Simulation summary

compound & space group & case & functional & remark & hole mass (harmonic mean over directions) [m_e] \\
\hline
monoclinic C$_3$H$_5$AuClN & P2$_1$/m & P = 8 GPa & rVV10 & doubtful: the cell isn't fully relaxed & 1.829 \\